DFT results

a C dangling bond (backed by three Si) with added Cl near the interface of Al2O3 on 4H-SiC(0001), 1.0 Å into the 4H-SiC from interface 2, the C face, (000-1), of 4H-SiC against Al2O3 | DFT-r2SCAN (remark: one site in one model; the site was built around H, so may be tight; a lower structure may be missing; includes a wider rearrangement of the stack; not checked against measurements) | detachment energy of chlorine as a free atom, with the charge state staying at 0 2.34 eV | E_bind relative to an isolated Cl atom (Fermi energy at the 4H-SiC VBM, positive for exothermic binding) 2.34 eV